Calculated properties

ZnCoRhO4 (Imma, no. 74) / r2SCAN / bulk modulus K 212 GPa
KBiF4 (Pnma) / r2SCAN / bulk modulus K 59 GPa
ZnIn4P4Te (R3m, no. 160) / r2SCAN / bulk modulus K 43 GPa
Na2Pb3Cl8 (C2/m, no. 12) / r2SCAN+rVV10 / bulk modulus K 20 GPa
SmBiV2W2O12 (Pc, no. 7) / r2SCAN+U / bulk modulus K 142 GPa
CaGeSe2 (Pm, no. 6) / r2SCAN+rVV10 / bulk modulus K 43 GPa
delafossite cuprous chromite / r2SCAN / bulk modulus K 173 GPa; vs observed: bulk modulus 156 GPa (delafossite, powder, 298 K, 3rd-order Birch-Murnaghan fit, high-pressure XRD)
Sc3In3Te4I4 (R3m, no. 160) / r2SCAN+rVV10 / bulk modulus K 25 GPa